tetragonal CaGaInS4 (P4/nbm)
functional: SevenNet-0 (machine-learned potential)
formation energy: -0.98 eV/atom

orthorhombic silicon carbide (Imm2), (100) biaxial strain, ε = +0.8%
functional: evGW0@r2SCAN
calculated smallest direct gap: 2.486 eV
measured: unstrained SiC (3C, F-43m): smallest direct gap 6.0 eV (298 K)

Pt3Si2 (R-3m)
functional: HSE06
calculated band gap: 0.00 eV

tetragonal Ni5PdCu2 (I4/mmm)
functional: WC
remark: doubtful: it includes the strain energy of another functional's geometry
formation energy: 0.06 eV/atom

rhombohedral NaNbSe3 (R-3)
functional: HSE06
volume: 26.3 Å³/atom

AgPt3 (Pmmm), on the lattice of RhPt3
functional: PBEsol
density of states within about 0.2 eV of the Fermi level: 1.262 states/eV per atom
mean Fermi velocity: 3.042 10⁵ m/s

monoclinic MoSnPtS6 (Cm)
functional: rVV10
density of states within about 0.2 eV of the Fermi level: 0.407 states/eV per atom
shear modulus (Hill average): 21.51 GPa
Young's modulus (Hill average): 54.67 GPa
Poisson's ratio (Hill average): 0.271

tetragonal LiBiOSe (P4/nmm)
functional: HSE06
calculated band gap: 1.91 eV

monoclinic ZrPd4Pt4 (Cm)
functional: LDA
calculated band gap: 0.00 eV

tetragonal TiZnIn2 (P4/mmm)
functional: PBEsol
remark: doubtful
mean Fermi velocity: 5.822 10⁵ m/s

triclinic ordered Sn0.25Ge0.75O (P1)
functional: LDA
volume: 15.4 Å³/atom

orthorhombic YbAg2Si2 (Fmmm)
functional: PBEsol
calculated band gap: 0.00 eV

orthorhombic Ag2CdVS2Te2 (Fmm2)
functional: PET-OMat-S (machine-learned potential)
volume: 27.4 Å³/atom

cubic MgScYAl (F-43m)
functional: PET-OMAD-S (machine-learned potential)
shear modulus (Hill average): 33.89 GPa
Young's modulus (Hill average): 84.46 GPa
elastic constant C11: 74.01 GPa
elastic constant C12: 46.14 GPa
elastic constant C44: 60.52 GPa
Poisson's ratio (Hill average): 0.246

rhombohedral Pb3Ge2SeTe4 (R3m)
functional: HSE06
remark: doubtful: it includes the strain energy of another functional's geometry
formation energy: -0.30 eV/atom

monoclinic Ta2V4N3 (C2/m)
functional: r2SCAN+SOC
formation energy: -1.03 eV/atom

orthorhombic SnSi5 (Imm2)
functional: PBEsol
shear modulus (Hill average): 51.79 GPa
Young's modulus (Hill average): 128.2 GPa
Poisson's ratio (Hill average): 0.238
Vickers hardness (empirical estimate): 7.820 GPa
longitudinal speed of sound in a polycrystal: 6.808 km/s

cubic SrCu5 (F-43m)
functional: HSE06
formation energy: 0.05 eV/atom

tetragonal ScHfTi2Sb2 (I4mm)
functional: PBEsol
volume: 19.9 Å³/atom

hexagonal Al2InP3 (P6_322), (10-10) biaxial strain, ε = -1.2%
functional: LDA
density of states within about 0.4 eV of the Fermi level: 0.304 states/eV per atom

monoclinic SnPb3F4Br4 (Cm)
functional: r2SCAN+rVV10
remark: doubtful: the cells may differ in a second way, such as a distortion that only some of them made, so their differences needn't come from the stated change
volume: 26.4 Å³/atom

LaLuTa2O8 (C2)
functional: r2SCAN
lowest optical phonon at the zone centre (negative if imaginary): 97.38 cm⁻¹
mean electronic relative permittivity: 4.366
long-wavelength refractive index (mean over directions): 2.090

cubic ScRhNiCd (F-43m)
functional: PET-OMat-S (machine-learned potential)
lowest optical phonon at the zone centre (negative if imaginary): 139.3 cm⁻¹

rhombohedral K3Ag3Bi2 (R-3m)
functional: SevenNet-0 (machine-learned potential)
formation energy: -0.29 eV/atom

cristobalite-type aluminium phosphate (I-4), (001) biaxial strain, ε = -1%
functional: HSE06
calculated smallest direct gap: 7.584 eV
energy relative to the unstrained cell: 0.627 meV/atom
mean in-plane stress, positive in tension: -0.385 GPa

orthorhombic sulphur dioxide (Aea2), at 3 gigapascals
functional: HSE06+D3
calculated smallest direct gap: 4.917 eV

monoclinic Cs2H2STe (Pm)
functional: AFQMC
cohesive energy: 2.731 eV/atom

tetragonal Zr2Sn (P4/nmm)
functional: r2SCAN
volume: 23.0 Å³/atom

tetragonal ordered Cd0.5Zn0.5SiAs2 (I-4), +2% (100) biaxial strain, out-of-plane dimension fixed
functional: TPSS
calculated band gap: 0.76 eV

orthorhombic Ti5Ru (Cmmm), uniaxially strained by +2% along [100]
functional: rev-vdW-DF2
density of states within about 0.2 eV of the Fermi level: 1.286 states/eV per atom

rhombohedral Ag2NiO2 (R-3m)
functional: PBEsol
formation energy: -0.45 eV/atom

tetragonal LaAu2ZnGa (I-4m2)
functional: PET-OMat-S (machine-learned potential)
remark: doubtful: it relaxed to a cell whose proportions differ from the given one's by over 8%; without LO-TO splitting
highest zone-center phonon: 156 cm-1